{"formula": "Mo(NtBu)2(NMe2)2 adsorbed on β-Si3N4(0001) with 6.0 NH2 and 6.0 NH per nm²", "case": "molecularly adsorbed at 0.67 per nm²", "xc": "r2SCAN+rVV10", "net Bader charge on the adsorbate [e]": 0.01, "vacuum level shift on adsorption [eV]": -0.21}
{"formula": "SiF4/AlN(10-10) adsorption system with a bare substrate", "case": "molecularly adsorbed at 1.08 per nm²", "xc": "r2SCAN+rVV10", "remark": "at best metastable, as a reacted form is lower in r2SCAN+rVV10", "net Bader charge on the adsorbate [e]": -0.10, "vacuum level shift on adsorption [eV]": -0.63}
{"formula": "NH3 adsorbed on fluorinated hexagonal La2O3(0001), with 15.0 F per nm²", "case": "coverage 0.83 per nm², intact", "xc": "r2SCAN+rVV10", "remark": "one of several forms of this termination; the surface is metastable, as it has a lower form", "net Bader charge on the adsorbate [e]": 0.08, "vacuum level shift on adsorption [eV]": -0.76}
{"formula": "CH2OH adsorbed on Si-terminated TiSi2(111) (Strukturbericht C54)", "xc": "rev-vdW-DF2", "net Bader charge on the adsorbate [e]": -0.67, "work function change on adsorption (one adsorbate per 1.36 nm²) [eV]": -0.51, "highest harmonic wavenumber of the adsorbate [cm-1]": 3593}
{"formula": "Zr(NEtMe)4 adsorbed on dried amorphous SiO2, with strained, exposed Si and 1.4 free OH per nm²", "case": "coverage 0.69 per nm², intact", "xc": "r2SCAN+rVV10", "remark": "one small patch, and a learned potential made the glass; the surface is metastable, as it has a lower form; at best metastable, as a reacted form is lower in r2SCAN+rVV10", "net Bader charge on the adsorbate [e]": 0.07, "vacuum level shift on adsorption [eV]": -0.90}
{"formula": "Ir(211) with adsorbed CCHCHC(C)C", "xc": "rev-vdW-DF2", "net Bader charge on the adsorbate [e]": -0.89, "work function change on adsorption (one adsorbate per 1.09 nm²) [eV]": -0.51, "highest harmonic wavenumber of the adsorbate [cm-1]": 3080}
{"formula": "ZrCl4 adsorbed on Cl-terminated Si(100)-(2×1) with one Cl per dimer atom", "case": "molecularly adsorbed at 0.85 per nm²", "xc": "r2SCAN+rVV10", "net Bader charge on the adsorbate [e]": 0.00, "vacuum level shift on adsorption [eV]": 0.14}
{"formula": "Mo(321) with adsorbed CH3C(O)2CHC(CH3)O", "xc": "rev-vdW-DF2", "remark": "some starts fell apart, so it may be short-lived", "net Bader charge on the adsorbate [e]": -1.81, "work function change on adsorption (one adsorbate per 1.11 nm²) [eV]": -0.49, "highest harmonic wavenumber of the adsorbate [cm-1]": 3099}